DFT results

Q: What does r2SCAN give for rock-salt AlAs (space group Fm-3m)?
A: The electronic density of states near the Fermi level (within about 0.2 eV) is 0.349 states/eV per atom, the ⟨v$_{F}$⟩ is 7.430 10⁵ m/s and the relative energy vs. the wurtzite polymorph is 357.7 meV atom⁻¹.

Task: estimate the PBEsol result for WMoGeSi3 (space group Amm2) (+0.5% biaxial strain in the (100) plane) (remark: doubtful).
Answer: electronic density of states near the Fermi level (within about 0.2 eV) 0.111 states/eV per atom

Q: What does rSCAN give for Sn$_{2}$PbSi (space group #160)?
A: The electronic density of states near the Fermi level (within about 0.2 eV) is 0.092 states/eV per atom.

Q: What does vdW-DF-cx give for MoCrTe$_{4}$ (space group #187) (+1.5% shear strain between [11-20] and [1-100])?
A: The electronic density of states near the Fermi level (within about 0.2 eV) is 0.378 states/eV per atom, the spin polarisation near the Fermi level is 77.91 % and the maximum local spin moment is 2.381 Bohr magnetons.

Task: estimate the r2SCAN result for Mg6LuSc (space group P-6m2) (+3.6% shear strain between [11-20] and [0001]).
Answer: electronic density of states near the Fermi level (within about 0.2 eV) 0.797 states/eV per atom

Task: estimate the SCAN result for GePb$_{3}$ (space group #115) (at 3 GPa).
Answer: electronic density of states near the Fermi level (within about 0.2 eV) 0.231 states/eV per atom

Q: What does RPBE give for Hg2AsCl (space group R3m)?
A: The electronic density of states near the Fermi level (within about 0.2 eV) is 0.120 states/eV per atom.

Task: estimate the PBEsol result for TiTaRu$_{4}$ (space group #216).
Answer: electronic density of states near the Fermi level (within about 0.2 eV) 1.265 states/eV per atom

Task: estimate the r2SCAN result for SrCuO2 (space group P4/mmm) (on the lattice of CaCuO2).
Answer: electronic density of states near the Fermi level (within about 0.2 eV) 0.167 states/eV per atom and ⟨v$_{F}$⟩ 7.013 10⁵ m/s

Q: What does revPBE give for Pt$_{3}$Fe (space group #221) (on the lattice of Ni3Fe)?
A: The electronic density of states near the Fermi level (within about 0.2 eV) is 1.040 states/eV per atom, the spin polarisation near the Fermi level is -42.57 % and the maximum local spin moment is 2.569 Bohr magnetons.
Measurements on unstrained Pt3Fe (Cu3Au type, Pm-3m) find an ordered moment of 3.3 μB (for Fe, atomically ordered, neutron diffraction).

Q: What does PBE give for a two-dimensional structure of ZnAl$_{2}$S$_{4}$?
A: The electronic density of states near the Fermi level (within about 0.2 eV) is 0.158 states/eV per atom.

Task: estimate the PBE result for fcc Au.
Answer: electronic density of states near the Fermi level (within about 0.2 eV) 0.283 states/eV per atom, ⟨v$_{F}$⟩ 13.66 10⁵ m/s, arithmetic mean of the Voigt and Reuss shear moduli 33.87 GPa, VRH Young's modulus 95.19 GPa, elastic modulus C$_{11}$ 187.7 GPa and elastic modulus C$_{12}$ 157.1 GPa
In experiments on it, the shear modulus is 27.6 GPa (fcc, 293 K), the Young's modulus is 79 GPa (annealed), the C11 is 186 GPa (single crystal, 298 K, adiabatic) and the C12 is 162.98 GPa (single crystal, 296.5 K).